## ZrHfO4 (#7), complex of H in an interstitial position and C at the O position (H_i–C_O), O position, neighbour shell 2 Hf + 2 Zr averaging 2.19 Å, spin moment 1 μB at q = 0, 0 μB at q = -1, metastable at q = 0
HISS results
remark: one charge is never the lowest (negative U); such values missed their lab check
0 K emission peak width (FWHM) for capture of a CBM electron by the 0 charge state: 0.53 eV

## single Cr adatom on the Cu(100) surface
PBEsol results
remark: the same calculation in r2SCAN+rVV10 missed its lab check on barriers
E_a for hopping along the fast-diffusion direction: 0.441 eV

## monoclinic ZrO2 (#14), complex of Ge at the Zr position and C at the O position (Ge_Zr–C_O), charge +1, spin 1/2, on the O site with 4 Zr at a mean 2.21 Å, about C1 symmetry, nucleus: O with 1 C at 1.41 Å and 3 Zr at 2.15 to 2.43 Å, 1.41 Å from the atom with the most spin
r2SCAN on HSE06 geometries results
remark: this charge is never the stable one
C_Q(¹⁷O): -7.30 MHz
Voronoi atomic spin population ρ: 0.123 electrons

## RhSi (#62), Ni diffusion via vacancies, Rh-substitutional, in a pair with V_Rh, axes chosen so that c > a > b
PBEsol on r2SCAN geometries results
remark: not checked against measurements; activation energies built on it missed their lab check
activation energy for migration in the [010] direction: 2.83 eV
upper bound on the migration barrier within the (001) plane: 3.24 eV
upper bound on the 3D migration barrier: 3.41 eV
highest transition-state energy among the impurity hops, referenced to the ground-state impurity–vacancy complex: 2.80 eV

## chlorinated α-Al2O3(0001) surface with 5.1 terminal Cl/nm² and 5.1 bridging OH/nm², etch step *AlCl + *OH + HF(g) → *AlCl-F + H2O(g) (HF turning OH into H2O), computational cell spanning 1.37 nm² in the surface plane
r2SCAN+rVV10 results
remark: not checked against measurements
pre-reaction adsorption energy (negative = favorable): -0.52 eV
energy of reaction for infinitely separated reactants and products: -0.11 eV

## zincblende GaAs (#216), complex of the As vacancy and Sn at the Ga position (V_As–Sn_Ga), charge +1, spin 1/2, about Cs symmetry, nucleus: As with 4 Ga at 2.44 to 2.48 Å, 2.48 Å from the atom with the most spin, mean of 2 alike
PBEsol on HSE06 geometries results
remark: this charge is never the stable one; the sign means little, as η is near 1
C_Q(⁷⁵As): 20.7 MHz

## α-cristobalite SiO2(101) with 4.9 single silanols per nm², Sb atom (in C8H23OSb2Si2; bonded to O and Sb, and to O of the surface) of the adsorbed product of the step O-Sb(OEt)2* + Sb(SiMe3)3 → O-Sb(OEt)(Sb(SiMe3)2)* + SiMe3(OEt) (earlier: Sb(OEt)3 binds at O-H and loses OEt as EtOH), coverage 0.61 per nm²
r2SCAN+rVV10 results
remark: the product may have lower forms
antimony–oxygen bond length: 1.99 angstrom
Sb–Sb bond length: 2.82 angstrom
bond length between adsorbate Sb and surface O: 1.96 angstrom
z − z(top heavy atom of the adsorbate-free surface): 1.5 angstrom

## beta-Ga2O3, vanadium at the Ga position, charge +1, spin 1/2, on the Ga site with 6 O at a mean 2.00 Å, about Cs symmetry, nucleus: Ga with 4 O at 1.82 to 1.89 Å, 3.34 Å from the atom with the most spin, mean of 2 alike
r2SCAN on HSE06 geometries results
remark: the isotropic part lacks core polarization; in a test radical the isotropic part was over 25% off the all-electron value
A_iso(⁶⁹Ga): 7.57 MHz
⁶⁹Ga anisotropic hyperfine parameter b (A∥ = a + 2b): 0.40 MHz

## wurtzite AlN (#186), complex of O at the N position and O at the N position (O_N–O_N), charge +1, spin 1/2, about Cs symmetry, nucleus: Al with 4 N at 1.88 to 1.90 Å, 5.3 Å from the atom with the most spin
PBEsol on HSE06 geometries results
remark: this charge is never the stable one
quadrupole coupling constant C_Q(²⁷Al): -1.70 MHz
Voronoi atomic spin population ρ: 0.014 electrons

## 4H-SiC, complex of P at the Si position and B at the C position (P_Si–B_C), 4H polytype, charge +1, spin 1/2, on the quasi-cubic site of C and the quasi-cubic site of Si, about C1 symmetry, nucleus: Si with 3 C at 1.87 to 1.91 Å and 1 B at 2.00 Å, 2.0 Å from the atom with the most spin
r2SCAN on HSE06 geometries results
Voronoi atomic spin population ρ: 0.047 electrons

## Pd segregated at the Σ5 (310)[001] symmetric tilt grain boundary in fcc Ir, one impurity atom per 0.94 nm²
r2SCAN results
remark: only its sign was checked against measurements
Rice-Wang change in work of separation per solute atom, solute left in its as-cleaved position (negative if embrittling): -0.24 eV
change in work of separation per unit area (solute left in its as-cleaved position): -0.04 J m-2

## a-InGaZnO (In:Ga:Zn = 1:3:2), O atom (bonded to 1 Ga and 2 Zn at 1.82 to 1.99 Å) (the higher in coupling of 2 such), melt-quench model no. 6, without defects
r2SCAN with semicore states results
remark: such values missed their lab check; a learned potential made the glass
¹⁷O quadrupole coupling C_Q (eQV_zz/h): 4.37 MHz